ωB97X-D3(BJ) gives the gas-phase protolysis Pt(MeCp)(CH3)3 + HBr → Pt(MeCp)(CH3)2Br + CH4 a Pt-Br bond length in the first product (bond formed by the reaction) of 2.44 Å, a Pt-Br Mayer BO (bond formed, product 1) of 0.75, a Hirshfeld charge of Pt in the first product of 0.48 e, a H–C internuclear separation for the new bond in the second-listed product of 1.10 Å and a Mayer's bond order for the new hydrogen-carbon bond in the second-listed product of 1.00.